Simulation summary

According to r²SCAN+rVV10, rock salt GaN with Li on 12.5% of the cation sites and Ta on 12.5% of the cation sites (stress-free, one quasi-random Ga36Li6Ta6N48 cell) has a crystal volume per cation-sublattice site of 19.23 Å³.
At the HSE level, chlorine incorporated on the oxygen sublattice complexed with lithium incorporated on the gallium sublattice in beta-gallia in No. 12 (charge +1, spin 1, on the Ga site with 4 O at a mean 1.84 Å and the O site with 3 Ga at a mean 1.91 Å, about Cs symmetry, nucleus: Li with 3 O at 1.78 to 1.84 Å and 1 Cl at 2.24 Å, part of the defect, 1.84 Å from the atom with the most spin) shows an isotropic hyperfine constant a(⁷Li) of -4.11 MHz, an anisotropic ⁷Li hyperfine constant b (A∥ = a + 2b) of 1.95 MHz, a CQ(⁷Li) of -0.29 MHz, an asymmetry parameter of the electric-field-gradient (EFG) tensor of 0.56, a ∫(ρ↑ − ρ↓) dV over the atom's Voronoi cell of -0.011 electrons and a s-orbital spin population in the atom's PAW sphere of -0.001 electrons.
At the transition-state theory with Eckart tunneling on r²SCAN-D4//ωB97X-D3(BJ) level, the gas-phase proton-transfer reaction SiHF(CH3)2 + HF → SiHF2CH3 + CH4 (remark: the same calculation in ωB97M-V missed its lab check on rates) shows a log₁₀ of the second-order rate constant (cm³ molecule⁻¹ s⁻¹) in the infinite-pressure limit at 100 °C of -28.2, a log₁₀ of the second-order rate constant (cm³ molecule⁻¹ s⁻¹) in the infinite-pressure limit at 200 °C of -25.1, a log₁₀ of the second-order rate constant (cm³ molecule⁻¹ s⁻¹) in the infinite-pressure limit at 300 °C of -23.0 and a log₁₀ of the second-order rate constant (cm³ molecule⁻¹ s⁻¹) in the infinite-pressure limit at 400 °C of -21.6.
According to r²SCAN, cleavage through a sheet of Ir on Ti sites in the (100) plane of TiN in Fm-3m (2.79 Ir per nm² or 1 per 4 primitive cells of the plane, neutral cell, cut between atomic planes 2.12 Å apart, with Ti and N outermost on both sides) has a decohesion energy without relaxation at a separation of 2.2 Å beyond the equilibrium interplanar spacing of 2.797 J m-2 and an unrelaxed cleavage energy at full separation of 3.045 J m-2.
According to r²SCAN + T-matrix, substitutional oxygen in cubic C (carbon) in No. 227 (in the q = -2 charge state) (remark: not checked against measurements) has a lowest resonance frequency in phonon scattering from the phase shifts, including broad resonances of 8.4 THz.
According to rev-vdW-DF2, gaseous Sr(C2H12B2N)2(dme) (C2H12B2N has SMILES [BH3-][N+]([BH3-])(C)C) (from the crystal with space group P-1, 4 formula units per primitive cell, hypothetical packing copied from the Ca analogue) has a μ of 6.19 D, an average Sr–O bond length of 2.600 Å and an average Sr–B bond length of 2.895 Å.
According to PW6B95-D3(BJ)//ωB97X-D3(BJ), the encounter complex of InF3 and SiF2 preceding the gas-phase insertion that yields In(SiF3)F2 (multiplicity = 1) (remark: not checked against measurements) has an enthalpy minus the summed enthalpies of the isolated reactants, all at 298 K of -114.7 kJ/mol.
According to r²SCAN+rVV10, an N atom (in C8H23N4Ta; bonded to 2 C and Ta; accepting an H bond from O; one of 3 alike) of the adsorbed product of the step O-Ta(NMe2)4* + H → O-Ta(NMe2)3(NMeCH2)* + H2 (earlier: Ta(NMe2)5 binds at O-H and loses NMe2 as HNMe2) on α-cristobalite SiO2(101) surface with 4.9 single silanol groups per nm² (at a coverage of 0.61/nm²) (remark: the product may have lower forms) has a minimum bond distance r_min(N–C) of 1.46 Å, a longest N–C bond of 1.47 Å, a d_N-Ta of 2.06 Å, a H···acceptor distance of the hydrogen bond accepted from O of 1.72 Å and a z − z(top heavy atom of the adsorbate-free surface) of 1.9 Å.
According to r²SCAN+rVV10//rev-vdW-DF2, the reaction Si3H8* → SiH3SiHSiH3* + H* on Ni/Si-terminated NiSi(111) precovered with 1.9 (Cp) per nm² (1.54 nm² cell) (remark: the same calculation in rev-vdW-DF2 missed its lab check on clean surfaces' barriers; the saddle has no imaginary mode on a rigid slab; getting through the layer probably has a higher barrier; the top lies below the separated reactants or products) has an Ea from the adsorbed reactant of -0.08 eV, a reverse barrier referenced to the products adsorbed separately of 1.49 eV and an Ea,app (from the gas-phase reactant) of -0.66 eV.
According to PBEsol (partly with r²SCAN force constants) + T-matrix and Boltzmann transport, interstitial carbon in wurtzite zinc(II) oxide (q = +1, S = 1/2, no electron-phonon scattering, orientational average) (remark: the same calculation in r2SCAN missed its lab check on dopants that give free carriers; the defect's scattering is probably a little low; leaves out scattering by the defect's spin or reorientation; from a small supercell, whose images affect the defect strongly; rough, as an atom is too loosely held to be harmonic) has a κ_lat(300 K) at a defect concentration of 1×10¹⁷ cm⁻³ of 46.3 W/m-K, a lattice thermal conductivity κL (300 K, 1e18 defects/cm³) of 46.0 W/m-K, a lattice thermal conductivity at 300 K for a defect concentration of 1 × 10¹⁹ cm⁻³ of 42.8 W/m-K, a κ_latt(300 K) at a defect concentration of 1×10²⁰ cm⁻³ of 29.5 W/m-K and a κL at 300 K with 1 × 10²¹ defects/cm³ of 12.4 W/m-K.
At the r²SCAN level, hexagonal Be (beryllium) in No. 194 ([0001] tensile deformation with full transverse and shear relaxation) shows a dilatation at 15% applied strain in tension of 12.2 %, a dilatation at 17.5% applied strain in tension of 13.9 %, a dilatation at 20% applied strain in tension of 15.6 %, a dilatation at 22.5% applied strain in tension of 17.4 % and a dilatation at 25% applied strain in tension of 19.2 %.
At the GGA-PBEsol level, Pca2₁ Hf0.5Zr0.5O2 with 6.25% Er on cation sites, compensated by vacancies on 1.56% of O sites (epitaxial constraint: polar phase (001), biaxial strain -2%, orientation of lowest energy for this phase, 1 SQS, Hf15Zr15Er2O63) (remark: not checked against measurements) shows a smallest pseudocubic lattice constant of 4.948 Å, an intermediate axis length of the pseudocubic unit cell of 5.147 Å and a length of the longest pseudocubic cell edge of 5.275 Å.
According to LAK on r²SCAN geometries, a Ga atom (neighbours O at 1.84, 1.85, 1.87 and 1.91 Å; nearest metal Ga at 3.09 Å; 3.48 Å from the defect) at an O vacancy with one H 4.3 Å away (charge 0; as H on metal; the missing O was bonded to 3 Ga; the metals nearest to the vacant site are Ga at 1.7 Å, Zn at 2.0 Å, In at 2.1 Å, Ga at 3.1 Å and Zn at 3.4 Å) in amorphous In-Ga-Zn oxide (In:Ga:Zn = 1:4:1) (remark: a learned potential made the glass; this form is never the stable one in HSE06) has a s-orbital spin population in the atom's PAW sphere of 0.002 electrons, an on-site p spin magnetisation within the PAW radius of 0.003 electrons and a d spin density integrated over the atom's PAW sphere of 0.001 electrons.
At the r²SCAN+rVV10 level, the band of the skeletal bend at N bonded to two C and two Ru (mixed with the antisymmetric Ru-N stretch of N bonded to two C and two Ru; skeletal bend at Ru bonded to N and 9 Ru; the lower in wavenumber of 2 such; one mode per cell) at the reacting site before the step SiMe3* → SiMe2* + Me* (earlier: SiMe3(NMe2) dissociates at its bond to NMe2) on pristine Ru(0001) (in-plane cell area of 1.0 nm²) (remark: such values missed their lab check in r2SCAN+rVV10) shows a harmonic frequency ω of 409 cm⁻¹ and a harmonic freq. (deuterated, H → D) of 367 cm⁻¹.
At the RPBE on r²SCAN+rVV10 geometries level, a shorted capacitor of polar (Pca21) ZrO2 (001) between Ta(110) electrodes (8 cation planes thick, bcc Ta strained to fit the film, abrupt single-domain model, polarization counted from cubic fluorite) (remark: the same calculation in HSE06 missed its lab check) shows an electron Schottky barrier height with polarization pointing away from the interface of 0.81 eV and an electron Schottky barrier height with polarization pointing toward the interface of 1.26 eV.
At the PBEsol at r²SCAN's lattice level, carbon incorporated on the nitrogen sublattice complexed with silicon incorporated on the aluminum sublattice in wurtzite aluminium nitride in No. 186 (charge 0, Cs symmetry, local vibrational mode: the only one, shared by the defect's Si and C) shows a harmonic frequency ω of 938 cm⁻¹.